BaLaPt₈B₂ (P6/mmm, no. 191), neutral antisite B on the Pt sublattice (B(Pt)) (6-fold site), supercell of 36 atoms by HSE -> density of states within about 0.4 eV of the Fermi energy 0.263 states/eV per atom
L12 MnNi₃, Pb replacing Mn (Pb(Mn)), 1 in every 8 substituted by GGA-PBEsol -> density of states within about 0.4 eV of the Fermi energy 1.114 states/eV per atom, spin polarisation near the Fermi level 12.44 %, total magnetic moment per cell 33.43 Bohr magnetons, largest on-site spin moment 3.225 Bohr magnetons
Ca₃PtGa₃Sn₂ (P31m, no. 157), Zn replacing Sn (Zn(Sn)), 1 in every 6 substituted by r²SCAN -> density of states within about 0.4 eV of the Fermi energy 0.367 states/eV per atom
Zr6IrTe2 (P31m), Ti substituting for Zr (14-fold site), 1 in 18 by r²SCAN -> density of states within about 0.4 eV of the Fermi energy 0.647 states/eV per atom
TaSn₂ (P3₂12, no. 153), As replacing Sn (As(Sn)), 1 in every 18 substituted by HSE -> density of states within about 0.4 eV of the Fermi energy 0.334 states/eV per atom
SrAgZn2In (C2), Li substituting for Ag, 1 in 5 by GGA-PBEsol -> density of states within about 0.4 eV of the Fermi energy 0.500 states/eV per atom
ThPt4Ge12 (Im-3), neutral Ge vacancy, 34-atom cell by r²SCAN+SOC -> density of states within about 0.4 eV of the Fermi energy 0.377 states/eV per atom
ScHfIrRh (F4̄3m, no. 216), neutral antisite Hf on the Rh sublattice (Hf(Rh)), supercell of 32 atoms by HSE -> density of states within about 0.4 eV of the Fermi energy 0.591 states/eV per atom
Mn₂FeCo₂Ni₇ (P4mm, no. 99), Mo replacing Mn (Mo(Mn)) (next to 12 Ni), 1 in every 8 substituted by vdW-DF2 -> density of states within about 0.4 eV of the Fermi energy 1.069 states/eV per atom, spin polarisation near the Fermi level 8.52 %, total magnetic moment per cell 52.8 Bohr magnetons, largest on-site spin moment 3.129 Bohr magnetons
TiWCoPt (Pmmm, no. 47), Pb replacing Pt (Pb(Pt)), 1 in every 8 substituted by r²SCAN+rVV10+SOC -> density of states within about 0.4 eV of the Fermi energy 0.785 states/eV per atom
Nb₃Ru (Pm3̄n, no. 223), neutral interstitial C atom (Cᵢ), supercell of 32 atoms by v2-sregTM -> density of states within about 0.4 eV of the Fermi energy 0.749 states/eV per atom
Ni2Ge (P63/mmc), Co substituting for Ni (14-fold site), 1 in 24 by HSE -> density of states within about 0.4 eV of the Fermi energy 0.404 states/eV per atom
Sc₄SnN₂S (P6̄m2, no. 187), neutral N vacancy (V(N)), supercell of 32 atoms by HISS -> density of states within about 0.4 eV of the Fermi energy 0.340 states/eV per atom
BaPd₂Al (R3̄m, no. 166) by r²SCAN -> density of states within about 0.4 eV of the Fermi energy 0.431 states/eV per atom
Sr₂Pd (001) (Pnma, no. 62), 9.6 Å slab by LDA -> density of states within about 0.4 eV of the Fermi energy 0.530 states/eV per atom
Ti₃Pt (Pm3̄n, no. 223), Zn replacing Pt (Zn(Pt)), 1 in every 8 substituted by HSE -> density of states within about 0.4 eV of the Fermi energy 0.815 states/eV per atom
VMo₂TaS₈ (Pmm2, no. 25) by r²SCAN+D3(BJ) -> density of states within about 0.4 eV of the Fermi energy 0.470 states/eV per atom
TaW₃S₅Se₃ (P3m1, no. 156), neutral W vacancy (V(W)) (site 1 of 3), supercell of 36 atoms by HSE06+D3(BJ) -> density of states within about 0.4 eV of the Fermi energy 0.238 states/eV per atom
Y₈GeP₃Te₄ (R3̄m, no. 166), I replacing Te (I(Te)) (site 1 of 2), 1 in every 8 substituted by r²SCAN -> density of states within about 0.4 eV of the Fermi energy 0.339 states/eV per atom
FeRh₄AuGa₂ (P4/mmm, no. 123) by r²SCAN (remark: doubtful: it relaxed to a cell whose proportions differ from the given one's by over 8%) -> density of states within about 0.4 eV of the Fermi energy 0.499 states/eV per atom, spin polarisation near the Fermi level -29.46 %, largest on-site spin moment 3.456 Bohr magnetons
Pd4In3Al (R3) by SG4 -> density of states within about 0.4 eV of the Fermi energy 0.307 states/eV per atom
HfZrAg (P4/nmm, no. 129), Pb replacing Ag (Pb(Ag)), 1 in every 8 substituted by GGA-PBEsol -> density of states within about 0.4 eV of the Fermi energy 0.857 states/eV per atom
Cu₃In (P6₃/mmc, no. 194) by HSE -> density of states within about 0.4 eV of the Fermi energy 0.238 states/eV per atom
Ta₅Mo (Cmmm, no. 65) by r²SCAN -> density of states within about 0.4 eV of the Fermi energy 1.115 states/eV per atom